{"compound": "η-AuSn4", "space_group": "Ccce", "system": "+1.6% uniaxial strain along [100], other dimensions held", "method": "r²SCAN", "D(E) averaged from about 0.2 eV below to about 0.2 eV above E_F [states/eV per atom]": 0.419, "uniaxial tensile stress (negative in compression) [GPa]": 1.421}
{"compound": "Co4 Ni1 Sc5", "space_group": "P4/mmm", "system": "+1.6% uniaxial strain along [100]", "method": "HISS", "D(E) averaged from about 0.2 eV below to about 0.2 eV above E_F [states/eV per atom]": 0.315, "electron spin polarization in an energy window around E_F [%]": 18.42, "largest single-site spin moment (m_max) [μB]": 1.581, "strain-induced change in total energy [meV per atom]": 2.109, "uniaxial tensile stress (negative in compression) [GPa]": 2.419}
{"compound": "Nb1 Ni1 Si2", "space_group": "P4/nmm", "method": "HSE06", "D(E) averaged from about 0.2 eV below to about 0.2 eV above E_F [states/eV per atom]": 0.259, "electron spin polarization in an energy window around E_F [%]": -16.73, "modulus of rigidity (Hill average) [GPa]": 131.4, "Young's modulus E in the Hill approximation [GPa]": 320.3, "C11 [GPa]": 333.1, "C12 [GPa]": 134.3}
{"compound": "C4 Si1 Ta2 W1", "space_group": "P3m1", "system": "+1.6% biaxial strain in the (0001) plane", "method": "LDA", "D(E) averaged from about 0.2 eV below to about 0.2 eV above E_F [states/eV per atom]": 0.512, "strain-induced change in total energy [meV per atom]": 6.060, "half-trace of the in-plane stress tensor (compression negative) [GPa]": 4.603}
{"compound": "Cd1 Rh2 Sn1", "space_group": "Fm-3m", "method": "HSE06", "D(E) averaged from about 0.2 eV below to about 0.2 eV above E_F [states/eV per atom]": 0.480, "⟨v_F⟩ [10⁵ m/s]": 4.809}
{"compound": "1T-VTe2", "system": "+4.5% shear strain between [1-100] and [11-20]", "method": "HSE06+D3(BJ)", "D(E) averaged from about 0.2 eV below to about 0.2 eV above E_F [states/eV per atom]": 0.267, "electron spin polarization in an energy window around E_F [%]": 48.48, "largest single-site spin moment (m_max) [μB]": 1.643, "strain-induced change in total energy [meV per atom]": -9.054, "shearing stress (τ) [GPa]": -0.546}
{"compound": "Pd3 Sn1", "space_group": "I4/mmm", "system": "on the lattice of Ni3Sn", "method": "r²SCAN", "D(E) averaged from about 0.2 eV below to about 0.2 eV above E_F [states/eV per atom]": 0.241, "⟨v_F⟩ [10⁵ m/s]": 10.55, "direction-averaged Drude plasma frequency [eV]": 7.668, "Drude plasma frequency for light polarized in the basal plane [eV]": 6.697, "c-axis Drude plasma frequency [eV]": 9.311, "ρ_0λ averaged over transport directions [10⁻¹⁶ Ω m²]": 9.179}
{"compound": "Hf1 N2 Sc1", "space_group": "R-3m", "method": "LAK", "D(E) averaged from about 0.2 eV below to about 0.2 eV above E_F [states/eV per atom]": 0.218, "⟨v_F⟩ [10⁵ m/s]": 8.908}
{"compound": "Cu4 Mg1 Sc1", "space_group": "F-43m", "system": "on the lattice of MgYCu4", "method": "LDA", "D(E) averaged from about 0.2 eV below to about 0.2 eV above E_F [states/eV per atom]": 0.530}
{"compound": "SrCu2Sn2", "space_group": "C2/m", "system": "+2% uniaxial strain along [001], other dimensions held", "method": "r²SCAN", "D(E) averaged from about 0.2 eV below to about 0.2 eV above E_F [states/eV per atom]": 0.367, "strain-induced change in total energy [meV per atom]": 3.204, "uniaxial tensile stress (negative in compression) [GPa]": 2.447}
{"compound": "MnCuAl", "space_group": "P4/nmm", "method": "optB86b-vdW+SOC", "D(E) averaged from about 0.2 eV below to about 0.2 eV above E_F [states/eV per atom]": 0.657}
{"compound": "Ba2 Sc1 Sr1", "space_group": "P4mm", "method": "r²SCAN", "D(E) averaged from about 0.2 eV below to about 0.2 eV above E_F [states/eV per atom]": 1.461, "⟨v_F⟩ [10⁵ m/s]": 1.958, "direction-averaged Drude plasma frequency [eV]": 1.902, "Drude plasma frequency for light polarized in the basal plane [eV]": 1.977, "c-axis Drude plasma frequency [eV]": 1.742, "ρ_0λ averaged over transport directions [10⁻¹⁶ Ω m²]": 32.24}
{"compound": "Ge2 Hf1 Mo1 Nb2", "space_group": "I4mm", "method": "PBEsol", "D(E) averaged from about 0.2 eV below to about 0.2 eV above E_F [states/eV per atom]": 0.658}
{"compound": "Ba2 Ge3 Rh2 Si3", "space_group": "C2", "system": "-2.25% uniaxial strain along [001], other dimensions held", "method": "BEEF-vdW", "D(E) averaged from about 0.2 eV below to about 0.2 eV above E_F [states/eV per atom]": 0.428, "strain-induced change in total energy [meV per atom]": 4.867, "uniaxial tensile stress (negative in compression) [GPa]": -3.263}
{"compound": "Ag2 In4 Zr1", "space_group": "P4/mmm", "method": "HISS", "D(E) averaged from about 0.2 eV below to about 0.2 eV above E_F [states/eV per atom]": 0.266}
{"compound": "half-Heusler MnCoTe", "system": "-1.5% uniaxial strain along [111]", "method": "r²SCAN", "D(E) averaged from about 0.2 eV below to about 0.2 eV above E_F [states/eV per atom]": 0.418, "⟨v_F⟩ [10⁵ m/s]": 4.728, "electron spin polarization in an energy window around E_F [%]": 97.37, "largest single-site spin moment (m_max) [μB]": 3.831, "strain-induced change in total energy [meV per atom]": 1.667, "uniaxial tensile stress (negative in compression) [GPa]": -2.198}